Computed values

hybrid DFT (HSE06) predicts that ordered Si0.25Ge0.75O2 (C2, no. 5) (remark: doubtful: it includes the strain energy of another functional's geometry) has a mixing enthalpy with respect to P41212 SiO2 and P41212 GeO2 of 5.107 meV atom⁻¹. DFT (PBE) gives a (100) film of Al3Ta (about 8 Å thick, with indium in place of the outermost aluminum) a vacuum work function of 4.23 eV. DFT (PBEsol) gives AlSc2Ga3N6 (P31m, no. 157) a C33 of 234.9 GPa, a C44 of 69.90 GPa, a Poisson's ratio (Hill) of 0.316, a polycrystalline longitudinal elastic wave velocity v_l of 7.543 km s⁻¹, an isotropic aggregate V_S of 3.909 km s⁻¹ and an elastic-constant Debye temperature T_D of 567.4 K. DFT (PBE) predicts that Zn2Ge2AsP3 (C2) has a theoretical density of 4.347 g/cm3, a mean NN distance of 2.379 angstrom, a lattice parameter a of 12.28 angstrom, a lattice constant b of 5.549 angstrom, a lattice parameter c of 5.571 angstrom and a β angle of the conventional unit cell of 116.7 deg. DFT (PBEsol) predicts that a (001) film of CoPt (about 9 Å thick ({10-10} on the underlying hexagonal axes)) has a net spin moment of 1.24 μB per atom. HSE06@PBE gives a (110)-oriented surface of ordered Ge0.5Si0.5O2 (C222_1, no. 20) (thickness t = 5.1 Å) a calculated VBM–CBM gap of 5.98 eV. DFT (PBEsol) predicts that NbLiO3 (C2/m, no. 12) has a lattice parameter a of 5.021 angstrom, a lattice constant b of 9.617 angstrom, a lattice parameter c of 5.037 angstrom, a theoretical density of 4.126 g/cm3, a mean NN distance of 1.969 angstrom and a β angle of the conventional unit cell of 102.0 deg. In the lab, NbLiO3 (R3c) shows a density of 4.64 g/cm³ (298 K). HSE06@PBE predicts that the (001) surface of galena (PbS) (Fm-3m) (14.8 Å film) has a calculated lowest direct bandgap of 1.227 eV. When bulk PbS (rocksalt, Fm-3m) is measured, the smallest direct gap is 0.41 eV (300 K, direct). DFT (PBE) predicts that the (110) surface of L10 NiZn (P4/mmm) (11.5 Å film) has a calculated VBM–CBM gap of 0.00 eV. PBE+D3 gives a (110)-oriented surface of thortveitite-type Cd2As2O7 (thickness t = 5.6 Å) a calculated lowest direct bandgap of 2.026 eV. PET-MAD-S 1.6 (machine-learned potential) gives ordered Ge0.375Sn0.625 (Cm, no. 8) a V/N of 32.2 Å³ per atom. PBEsol+D3(BJ) gives a (11-20)-oriented surface of ordered Mg0.5Hg0.5S (R3m, no. 160) (thickness t = 6.1 Å) an IP of 5.79 eV.